We ran PBEsol on the lanthanum yttrium lutetium oxide La2YLuO6 [Pm, No. 6] and found that its formation energy is -3.57 eV/atom.
When the mercury iron aluminum selenide HgFeAl4Se8 [F-43m, No. 216] is calculated with PBEsol, the formation energy is -0.62 eV/atom.
When B5N4P [R3m] is calculated with PET-MAD-S 1.6 (machine-learned potential), the formation energy is -0.84 eV/atom.
When the gallium indium antimonide GaInSb2 [P3m1, No. 156] is calculated with PET-OMAD-S (machine-learned potential), the formation energy is -0.08 eV/atom.
When the lanthanum platinum silver germanide La2PtAgGe2 [P-6m2, No. 187] is calculated with PBE, the formation energy is -0.82 eV/atom.
We ran PET-OMAD-S (machine-learned potential) on the Pb-Ga compound PbGa [I-4m2, No. 119] and found that its formation energy is 0.18 eV/atom.
We ran PBE on CaMgCuS3 [P-62c] and found that its formation energy is -1.02 eV/atom.
We ran PBEsol+D3 on KRbInCuCl6 [F-43m, No. 216] (remark: doubtful: it includes the strain energy of another functional's geometry) and found that its formation energy is -1.62 eV/atom.
We ran PET-OMAD-S (machine-learned potential) on hexagonal indium nitride and found that its formation energy is -0.02 eV/atom. Measurements on it find a formation enthalpy of -4.6 kcal/mol, or -0.0997 eV/atom (wurtzite, 298 K).
When the indium scandium nitride InScN2 [P3m1, No. 156] is calculated with MACE-MPA-0 (machine-learned potential), the formation energy is -0.84 eV/atom.
When TaSiCSn [P3m1, No. 156] is calculated with r2SCAN (remark: doubtful: it includes the strain energy of another functional's geometry), the formation energy is 0.56 eV/atom.
When Ga3Al3AsSb5 [P3m1, No. 156] is calculated with LDA, the formation energy is -0.14 eV/atom.
When vanadium pentoxide (V2O5) [I4/mmm, No. 139] is calculated with PBEsol, the formation energy is -2.06 eV/atom. In the lab, V2O5 (Pmmn) shows a formation enthalpy of -373 kcal/mol (298 K).
We ran MACE-MPA-0 (machine-learned potential) on SrSnZrTiO6 [F-43m, No. 216] and found that its formation energy is -2.86 eV/atom.
When Sn2PtS5Se [P3m1] is calculated with LDA (remark: doubtful: it includes the strain energy of another functional's geometry), the formation energy is -0.47 eV/atom.
When the scandium indium nitride Sc5InN6 [C2/m, No. 12] is calculated with PET-MAD-S 1.6+D3(BJ) (machine-learned potential), the formation energy is -1.92 eV/atom.